SrAuZn2Ge (No. 107), on the lattice of CaAuZn2Ge; DFT (r2SCAN); DOS within ~0.2 eV of E_F: 0.277 states/eV per atom; Drude plasma energy ħω_p averaged over directions: 5.548 eV; intraband plasma frequency ω_p (E ∥ ab): 4.996 eV; ω_p ∥ c: 6.515 eV; directionally averaged resistivity–mean free path product: 15.01 10⁻¹⁶ Ω m²; in-plane ρλ product: 16.67 10⁻¹⁶ Ω m²